DFT results

r²SCAN shifted to the HSE06 gap gives Na$_3$Pm$_2$(BO$_3$)$_3$ (No. 38) (remark: 4f levels left out) a direct absorption onset at α = 1 μm⁻¹ of 6.13 eV, a calculated onset–gap separation (E$_{onset}$ − E$_{gap}$) of 0.61 eV, a direct absorption onset at α = 10 μm⁻¹ of 7.25 eV, a direct-transition absorption coefficient α(589 nm) of 0.00 per μm and a maximum theoretical PV efficiency for a 0.5-micrometer-thick absorber (direct absorption only) of 0.0 %.
r²SCAN shifted to the HSE06 gap with spin–orbit coupling gives K$_2$BiF$_5$ (potassium pentafluorobismuthate(III)) (No. 62) a direct absorption onset at α = 1 μm⁻¹ of 5.62 eV, a calculated onset–gap separation (E$_{onset}$ − E$_{gap}$) of 0.11 eV, a direct absorption onset at α = 10 μm⁻¹ of 5.80 eV, a direct-transition absorption coefficient α(589 nm) of 0.00 per μm and a maximum theoretical PV efficiency for a 0.5-micrometer-thick absorber (direct absorption only) of 0.0 %.
r²SCAN+U shifted to the HSE06 gap gives CsBa$_2$Fe$_2$F$_{11}$ (No. 139) a direct absorption onset at α = 1 μm⁻¹ of 5.23 eV, a calculated onset–gap separation (E$_{onset}$ − E$_{gap}$) of 0.08 eV, a direct absorption onset at α = 10 μm⁻¹ of 6.27 eV, a direct-transition absorption coefficient α(589 nm) of 0.00 per μm and a maximum theoretical PV efficiency for a 0.5-micrometer-thick absorber (direct absorption only) of 0.0 %.
r²SCAN shifted to the HSE06 gap predicts that Li$_3$PaS$_4$ (No. 13) has a direct absorption onset at α = 1 μm⁻¹ of 2.83 eV, a calculated onset–gap separation (E$_{onset}$ − E$_{gap}$) of 0.05 eV, a direct absorption onset at α = 10 μm⁻¹ of 3.00 eV, a direct-transition absorption coefficient α(589 nm) of 0.00 per μm and a maximum theoretical PV efficiency for a 0.5-micrometer-thick absorber (direct absorption only) of 6.4 %.
r²SCAN+U shifted to the HSE06 gap gives BaCoO$_2$Cl (No. 63) a direct absorption onset at α = 1 μm⁻¹ of 3.70 eV, a calculated onset–gap separation (E$_{onset}$ − E$_{gap}$) of 0.00 eV, a direct absorption onset at α = 10 μm⁻¹ of 4.95 eV, a direct-transition absorption coefficient α(589 nm) of 0.00 per μm and a maximum theoretical PV efficiency for a 0.5-micrometer-thick absorber (direct absorption only) of 0.5 %.
r²SCAN shifted to the HSE06 gap gives Pb2As2O7 (C2/m) a direct absorption onset at α = 1 μm⁻¹ of 4.07 eV, a calculated onset–gap separation (E$_{onset}$ − E$_{gap}$) of 0.48 eV, a direct absorption onset at α = 10 μm⁻¹ of 4.40 eV, a direct-transition absorption coefficient α(589 nm) of 0.00 per μm and a maximum theoretical PV efficiency for a 0.5-micrometer-thick absorber (direct absorption only) of 0.0 %.
r²SCAN shifted to the HSE06 gap gives DyVO4 (I41/amd) (remark: 4f levels left out) a direct absorption onset at α = 1 μm⁻¹ of 4.84 eV, a calculated onset–gap separation (E$_{onset}$ − E$_{gap}$) of 0.35 eV, a direct absorption onset at α = 10 μm⁻¹ of 5.24 eV, a direct-transition absorption coefficient α(589 nm) of 0.00 per μm and a maximum theoretical PV efficiency for a 0.5-micrometer-thick absorber (direct absorption only) of 0.0 %.
r²SCAN shifted to the HSE06 gap predicts that AgCu$_2$TaS$_4$ (No. 111) has a direct absorption onset at α = 1 μm⁻¹ of 3.36 eV, a calculated onset–gap separation (E$_{onset}$ − E$_{gap}$) of 0.58 eV, a direct absorption onset at α = 10 μm⁻¹ of 3.53 eV, a direct-transition absorption coefficient α(589 nm) of 0.00 per μm and a maximum theoretical PV efficiency for a 0.5-micrometer-thick absorber (direct absorption only) of 1.5 %.
r²SCAN shifted to the HSE06 gap gives Ba(AsF$_6$)F (No. 2) a direct absorption onset at α = 1 μm⁻¹ of 6.86 eV, a calculated onset–gap separation (E$_{onset}$ − E$_{gap}$) of 0.47 eV, a direct absorption onset at α = 10 μm⁻¹ of 8.92 eV, a direct-transition absorption coefficient α(589 nm) of 0.00 per μm and a maximum theoretical PV efficiency for a 0.5-micrometer-thick absorber (direct absorption only) of 0.0 %.
r²SCAN shifted to the HSE06 gap predicts that BaC$_2$O$_2$N$_2$ (barium cyanate) (No. 167) has a direct absorption onset at α = 1 μm⁻¹ of 6.04 eV, a calculated onset–gap separation (E$_{onset}$ − E$_{gap}$) of 0.04 eV, a direct absorption onset at α = 10 μm⁻¹ of 6.09 eV, a direct-transition absorption coefficient α(589 nm) of 0.00 per μm and a maximum theoretical PV efficiency for a 0.5-micrometer-thick absorber (direct absorption only) of 0.0 %.
r²SCAN+rVV10 shifted to the HSE06 gap predicts that C$_8$H$_7$Co$_2$O$_6$P (No. 9) has a direct absorption onset at α = 1 μm⁻¹ of 3.94 eV, a calculated onset–gap separation (E$_{onset}$ − E$_{gap}$) of 0.17 eV, a direct absorption onset at α = 10 μm⁻¹ of 5.68 eV, a direct-transition absorption coefficient α(589 nm) of 0.00 per μm and a maximum theoretical PV efficiency for a 0.5-micrometer-thick absorber (direct absorption only) of 0.1 %.
r²SCAN+U+rVV10 shifted to the HSE06 gap gives LiTl2CrCl6 (P-3m1) a direct absorption onset at α = 1 μm⁻¹ of 3.98 eV, a calculated onset–gap separation (E$_{onset}$ − E$_{gap}$) of 0.12 eV, a direct absorption onset at α = 10 μm⁻¹ of 4.51 eV, a direct-transition absorption coefficient α(589 nm) of 0.00 per μm and a maximum theoretical PV efficiency for a 0.5-micrometer-thick absorber (direct absorption only) of 0.1 %.
r²SCAN+rVV10 shifted to the HSE06 gap predicts that Rb3PrTb2S6 (C2/m) (remark: 4f levels left out) has a direct absorption onset at α = 1 μm⁻¹ of 3.69 eV, a calculated onset–gap separation (E$_{onset}$ − E$_{gap}$) of 0.54 eV, a direct absorption onset at α = 10 μm⁻¹ of 3.79 eV, a direct-transition absorption coefficient α(589 nm) of 0.00 per μm and a maximum theoretical PV efficiency for a 0.5-micrometer-thick absorber (direct absorption only) of 0.6 %.
r²SCAN shifted to the HSE06 gap gives CsHSO4 (P21/m) a direct absorption onset at α = 1 μm⁻¹ of 8.93 eV, a calculated onset–gap separation (E$_{onset}$ − E$_{gap}$) of 1.36 eV, a direct absorption onset at α = 10 μm⁻¹ of 9.32 eV, a direct-transition absorption coefficient α(589 nm) of 0.00 per μm and a maximum theoretical PV efficiency for a 0.5-micrometer-thick absorber (direct absorption only) of 0.0 %.
r²SCAN shifted to the HSE06 gap predicts that RbLuF4 (Cmcm) has a direct absorption onset at α = 1 μm⁻¹ of 8.32 eV, a calculated onset–gap separation (E$_{onset}$ − E$_{gap}$) of 0.18 eV, a direct absorption onset at α = 10 μm⁻¹ of 10.35 eV, a direct-transition absorption coefficient α(589 nm) of 0.00 per μm and a maximum theoretical PV efficiency for a 0.5-micrometer-thick absorber (direct absorption only) of 0.0 %.
r²SCAN+rVV10 shifted to the HSE06 gap predicts that CsNa$_2$CuBr$_4$ (No. 63) has a direct absorption onset at α = 1 μm⁻¹ of 4.03 eV, a calculated onset–gap separation (E$_{onset}$ − E$_{gap}$) of 0.09 eV, a direct absorption onset at α = 10 μm⁻¹ of 4.80 eV, a direct-transition absorption coefficient α(589 nm) of 0.00 per μm and a maximum theoretical PV efficiency for a 0.5-micrometer-thick absorber (direct absorption only) of 0.0 %.
r²SCAN+U shifted to the HSE06 gap gives Zn$_2$Mn(PO$_4$)$_2$ (No. 14) a direct absorption onset at α = 1 μm⁻¹ of 6.00 eV, a calculated onset–gap separation (E$_{onset}$ − E$_{gap}$) of 1.57 eV, a direct absorption onset at α = 10 μm⁻¹ of 7.03 eV, a direct-transition absorption coefficient α(589 nm) of 0.00 per μm and a maximum theoretical PV efficiency for a 0.5-micrometer-thick absorber (direct absorption only) of 0.0 %.
r²SCAN+rVV10 shifted to the HSE06 gap gives C$_{10}$H$_9$AgF$_3$N$_3$O$_3$S (No. 2) a direct absorption onset at α = 1 μm⁻¹ of 5.20 eV, a calculated onset–gap separation (E$_{onset}$ − E$_{gap}$) of 0.42 eV, a direct absorption onset at α = 10 μm⁻¹ of 5.62 eV, a direct-transition absorption coefficient α(589 nm) of 0.00 per μm and a maximum theoretical PV efficiency for a 0.5-micrometer-thick absorber (direct absorption only) of 0.0 %.
r²SCAN shifted to the HSE06 gap gives Na$_3$H$_2$F (No. 164) a direct absorption onset at α = 1 μm⁻¹ of 5.93 eV, a calculated onset–gap separation (E$_{onset}$ − E$_{gap}$) of 1.13 eV, a direct absorption onset at α = 10 μm⁻¹ of 6.09 eV, a direct-transition absorption coefficient α(589 nm) of 0.00 per μm and a maximum theoretical PV efficiency for a 0.5-micrometer-thick absorber (direct absorption only) of 0.0 %.
r²SCAN+U shifted to the HSE06 gap predicts that TlHgCrF$_6$ (No. 149) has a direct absorption onset at α = 1 μm⁻¹ of 4.26 eV, a calculated onset–gap separation (E$_{onset}$ − E$_{gap}$) of 0.29 eV, a direct absorption onset at α = 10 μm⁻¹ of 4.43 eV, a direct-transition absorption coefficient α(589 nm) of 0.00 per μm and a maximum theoretical PV efficiency for a 0.5-micrometer-thick absorber (direct absorption only) of 0.0 %.
r²SCAN+U shifted to the HSE06 gap gives NaNiAsO$_4$ (No. 148) a direct absorption onset at α = 1 μm⁻¹ of 5.37 eV, a calculated onset–gap separation (E$_{onset}$ − E$_{gap}$) of 0.62 eV, a direct absorption onset at α = 10 μm⁻¹ of 5.64 eV, a direct-transition absorption coefficient α(589 nm) of 0.00 per μm and a maximum theoretical PV efficiency for a 0.5-micrometer-thick absorber (direct absorption only) of 0.0 %.
r²SCAN shifted to the HSE06 gap predicts that Pb$_3$Zr$_2$TiO$_9$ (No. 8) has a direct absorption onset at α = 1 μm⁻¹ of 4.19 eV, a calculated onset–gap separation (E$_{onset}$ − E$_{gap}$) of 0.40 eV, a direct absorption onset at α = 10 μm⁻¹ of 4.55 eV, a direct-transition absorption coefficient α(589 nm) of 0.00 per μm and a maximum theoretical PV efficiency for a 0.5-micrometer-thick absorber (direct absorption only) of 0.0 %.
r²SCAN shifted to the HSE06 gap predicts that Cs$_2$GaH$_3$P$_4$O$_{14}$ (No. 14) has a direct absorption onset at α = 1 μm⁻¹ of 7.83 eV, a calculated onset–gap separation (E$_{onset}$ − E$_{gap}$) of 0.74 eV, a direct absorption onset at α = 10 μm⁻¹ of 8.79 eV, a direct-transition absorption coefficient α(589 nm) of 0.00 per μm and a maximum theoretical PV efficiency for a 0.5-micrometer-thick absorber (direct absorption only) of 0.0 %.
r²SCAN+U shifted to the HSE06 gap gives NiNb$_2$O$_6$ (nickel(II) niobate) (No. 2) a direct absorption onset at α = 1 μm⁻¹ of 4.32 eV, a calculated onset–gap separation (E$_{onset}$ − E$_{gap}$) of 0.19 eV, a direct absorption onset at α = 10 μm⁻¹ of 4.97 eV, a direct-transition absorption coefficient α(589 nm) of 0.00 per μm and a maximum theoretical PV efficiency for a 0.5-micrometer-thick absorber (direct absorption only) of 0.0 %.